Compound  System  Theory  Remark  Final-state term of ΔEB(Zn 2p3/2) relative to the substrate peak [eV]
hydroxylated wurtzite ZnO(0001) surface with 5.6 OH per nm² in bridge sites  surface Zn atom (bonded to 4 O; 1.2 Å below the adsorbate-free surface's top heavy atom; one of 3 alike) beside the adsorbed product of the step O-H* + InMe2(dmp) → O-InMe(dmp)* + CH4 (dmp = 3-dimethylaminopropyl), surface coverage 0.92 nm⁻²  r²SCAN ΔSCF on r²SCAN+rVV10 geometries  its lab check passed, but had no case like this; the slab has an unscreened polarization field; the product may have lower forms  0.18